At the DFT-r2SCAN level, γ-titanium monoaluminide (-3% axial strain in the [001] direction) shows an average DOS within approximately ±0.2 eV of the Fermi level of 0.818 states/eV per atom, a ⟨v_F⟩ of 4.011 10⁵ m/s, an E(ε) − E(0) of 5.369 meV/atom and an axial stress under uniaxial loading (tensile positive) of -3.338 GPa.
At the DFT-PBEsol level, NbCoPd in Imm2 (remark: doubtful: the cell and its end members may not have kept one structure) shows a ΔE_mix vs. Immm NbPd₂ and Immm NbCo₂ of 57.16 meV/atom.